First-principles data

Task: estimate the DFT (r2SCAN) result for GeSi2N4 (Imma).
Answer: softest optical mode frequency at q = 0 (negative if unstable) 180.5 cm^-1

Task: estimate the DFT (PBE) result for Re2SSe3 (P-6m2).
Answer: D(E) averaged from about 0.4 eV below to about 0.4 eV above E_F 0.695 states/eV per atom

Task: estimate the r2SCAN+rVV10 result for GeBi3SbSe7 (P3m1).
Answer: m_e* 0.15 m_0

Q: What does AM05 give for the tungsten molybdenum hafnium silicide W2MoHfSi5 (Cm)?
A: The calculated band-gap energy is 0.0 eV.